formula & space group & case & theory & result \\
\hline
tetragonal AgPdSrGe$_2$ & No. 119 & Sb incorporated on the Ge sublattice (Sb$_{Ge}$), sublattice concentration 1/10 & r²SCAN & lattice constant a 4.488 Å; lattice constant c 10.42 Å; mean distance from the doped site to its 5 nearest neighbours 2.775 Å; change in volume per atom 2.088 % \\
AlB2-type ZrB$_2$ & No. 191 & - & LDA & density of states within about 0.4 eV of the Fermi level 0.103 states/eV per atom \\
monoclinic As$_4$Sb$_4$TeSe$_5$ & No. 10 & - & rVV10 & volume 27 Å³ per atom \\
cubic AlMn$_2$W(110) surface & No. 225 & 8.3 Å thick & GGA-PBEsol & work function 4.9 eV \\